the reaction Ru(CH3)Cp(CO)2* → Ru(cyclo[CCHCHCHCH])(CH3)(CO)2* + H* on Ru(0001) precovered with 10.1 O per nm² (1.59 nm² cell) was studied in r2SCAN+rVV10//rev-vdW-DF2 (remark: the same calculation in rev-vdW-DF2 missed its lab check on clean surfaces' barriers; any barrier to entering the layer is left out), where its saddle-point energy with respect to the gaseous reactant equals -0.16 eV.